Simulation summary

| Crystal | Symmetry | Functional | Remark | Enthalpy of formation [eV/atom] |
|---|---|---|---|---|
| MnFe$_{2}$Ni$_{3}$ | P4/mmm, tetragonal | DFT-PBEsol | - | 0.1 |
| MgCdZnTeO$_{6}$ | R3, rhombohedral | DFT-HSE06 | doubtful: it includes the strain energy of another functional's geometry | -1.5 |
| Ga$_{3}$Pt$_{2}$ | P$\bar{3}$m1, trigonal | DFT-HSE06 | - | -0.8 |
| ordered SrS$_{0.5}$Se$_{0.5}$ | R$\bar{3}$m, rhombohedral | RPA@r2SCAN | - | -2.5 |
| NbRu$_{3}$ | I4/mmm, tetragonal | LAK | doubtful: it includes the strain energy of another functional's geometry | -0.1 |
| Ca$_{4}$AsS$_{2}$Cl | I4/mmm, tetragonal | r2SCAN+D3(BJ) | - | -2.3 |
| V2InN | R-3m | DFT-HSE06 | - | -0.6 |
| MgMoPd$_{6}$ | P4/mmm, tetragonal | DFT-HSE06 | - | -0.4 |
| LaNiAs | I41md | OFR2 | - | -1.2 |
| Lu$_{3}$ScTe$_{3}$O$_{4}$ | Amm2, orthorhombic | rev-vdW-DF2 | doubtful: it includes the strain energy of another functional's geometry | -2.6 |
| BeHgZn2S4 | R3m | DFT-r2SCAN | - | -0.8 |
| WB$_{2}$ | R$\bar{3}$m, rhombohedral | RPA@r2SCAN | - | -0.3 |